First-principles data

crystal	space group	functional	remark	E_form [eV atom⁻¹]
lead tin arsenide (PbSnAs2)	P-6m2, #187	PET-MAD-S 1.6 (machine-learned potential)	-	0.13
platinum cobalt silicide (Pt3CoSi4)	Pm, #6	PBE	doubtful: it includes the strain energy of another functional's geometry	-0.61
lutetium scandium aluminum oxide (LuScAl2O6)	I-42m, #121	SevenNet-l3i5+D3(BJ) (machine-learned potential)	-	-3.29
KTe2Se6	R-3m, #166	PBEsol	-	-0.03